Q: What does PBEsol on r²SCAN+rVV10 geometries give for (Zn, Ta) co-doped rutile TiO2 with 2 Zn and 4 Ta on Ti sites in 12 formula units (lowest arrangement found, stress-free, space group Cmmm, the ideal rutile cell's axes a ≤ b) (remark: not checked against measurements)?
A: The site-averaged aa component of the Ti Born effective charge tensor is 5.86 e, the average Ti Born charge Z* parallel to b is 5.86 e, the average dynamical effective charge of titanium in the c direction is 7.20 e, the site-averaged aa component of the Ta Born effective charge tensor is 7.85 e, the average Ta Born charge Z* parallel to b is 7.85 e and the average dynamical effective charge of tantalum in the c direction is 7.27 e.